Simulation summary

Compound & System & Functional & Remark & ¹⁷O quadrupole coupling constant (C_Q) [MHz] \\
\hline
a-InGaZnO$_{4}$ (cooling rate 3 K/ps) & O atom (bonded to 1 In, 1 Ga and 1 Zn at 1.83 to 2.06 Å), defect-free, melt-quenched sample 3 & r2SCAN with semicore states & such values missed their lab check; a learned potential made the glass & 4.83 \\